Simulation summary

Crystal & Symmetry & Functional & Calculated VBM–CBM gap [eV] & experiment \\
\hline
rhombohedral BaTiO3 & R3m & G0W0 with spin-orbit coupling & 4.07 & BaTiO3 (P4mm): band gap = 3.1 eV (bulk) \\